{"compound": "bare (0001)-oriented β-Si₃N₄ surface", "system": "N atom (bonded to 2 C and Hf) of intact adsorbed Hf(NEtMe)4, coverage 0.67 per nm²", "method": "HSE06 ΔSCF on r²SCAN+rVV10 geometries", "remark": "not checked against measurements; the surface is metastable, as it has a lower form; partly dissociated, with a bond stretched by over 18%", "nitrogen 1s core-level shift (CLS) from the N site with 2 C and one Hf as nearest neighbours in an isolated Hf(NEtMe)4 molecule [eV]": 0.48}